{"formula": "C40 tantalum disilicide", "sg": "P6422", "case": "under biaxial strain of -1.5% in the (11-20) plane", "xc": "DFT (PBEsol)", "strain normal to the (11-20) plane [%]": 0.701}
{"formula": "YAl5N6", "sg": "P3m1", "case": "+3% biaxial strain in the (11-20) plane", "xc": "DFT (PBE)", "strain normal to the (11-20) plane [%]": -1.592}
{"formula": "hexagonal YAlO3", "sg": "P63/mmc", "case": "+4.5% biaxial strain in the (11-20) plane", "xc": "DFT (PBE)", "strain normal to the (11-20) plane [%]": -3.775}
{"formula": "Cd5HgS3Te3", "sg": "P3m1", "case": "under biaxial strain of +2% in the (11-20) plane", "xc": "r2SCAN meta-GGA", "strain normal to the (11-20) plane [%]": -2.055}
{"formula": "2H-copper indium oxide", "case": "under biaxial strain of -1.6% in the (11-20) plane", "xc": "DFT (PBEsol)", "strain normal to the (11-20) plane [%]": 1.777}
{"formula": "In4Ga3AlN8", "sg": "P3m1", "case": "under biaxial strain of -0.5% in the (11-20) plane", "xc": "r2SCAN meta-GGA", "strain normal to the (11-20) plane [%]": 0.413}
{"formula": "CaMg2PBi", "sg": "P3m1", "case": "under biaxial strain of +1.2% in the (11-20) plane", "xc": "DFT (PBEsol)", "strain normal to the (11-20) plane [%]": -0.823}
{"formula": "TiVO3", "sg": "R3c", "case": "under biaxial strain of -0.8% in the (11-20) plane", "xc": "DFT (PBE)", "strain normal to the (11-20) plane [%]": 0.933}